Hf-Co-Ru compound Hf5CoRu4 in P4/mmm by DFT-r2SCAN -> log moment slope with log volume 1.87, hydrostatic bulk modulus 195 GPa